RbKMgCl4 in I4mm, tetragonal by r²SCAN+rVV10 → ⟨q_Bader⟩(Rb) 0.87 e, ⟨q_Bader⟩(K) 0.88 e, ⟨q_Bader⟩(Mg) 1.74 e, ⟨q_Bader⟩(Cl) -0.87 e
SrCo3Si7 in R-3c, rhombohedral by r2SCAN meta-GGA → ⟨q_Bader⟩(Sr) 1.23 e, ⟨q_Bader⟩(Co) -0.60 e, ⟨q_Bader⟩(Si) 0.08 e
Zr3RhIr2Ga3 in P-62m, hexagonal by r2SCAN meta-GGA → ⟨q_Bader⟩(Zr) 1.70 e, ⟨q_Bader⟩(Rh) -1.26 e, ⟨q_Bader⟩(Ir) -1.95 e, ⟨q_Bader⟩(Ga) 0.02 e
Sr4NiCoFe2O12 in Cm, monoclinic by r²SCAN+U → ⟨q_Bader⟩(Sr) 1.63 e, ⟨q_Bader⟩(Ni) 1.49 e, ⟨q_Bader⟩(Co) 1.75 e, ⟨q_Bader⟩(Fe) 1.96 e, ⟨q_Bader⟩(O) -1.14 e
MgZr3 in Pmmn, orthorhombic by r2SCAN meta-GGA → ⟨q_Bader⟩(Mg) 1.40 e, ⟨q_Bader⟩(Zr) -0.47 e
Sr6Sb3O2 in I4/mmm by r²SCAN+rVV10 → ⟨q_Bader⟩(Sr) 1.43 e, ⟨q_Bader⟩(Sb) -1.84 e, ⟨q_Bader⟩(O) -1.53 e
Hf2Ni3P3 in Pnma, orthorhombic by r2SCAN meta-GGA → ⟨q_Bader⟩(Hf) 1.81 e, ⟨q_Bader⟩(Ni) -0.07 e, ⟨q_Bader⟩(P) -1.13 e
Sr6As2NS in P21/c by r²SCAN+rVV10 → ⟨q_Bader⟩(Sr) 1.34 e, ⟨q_Bader⟩(As) -2.17 e, ⟨q_Bader⟩(N) -2.05 e, ⟨q_Bader⟩(S) -1.64 e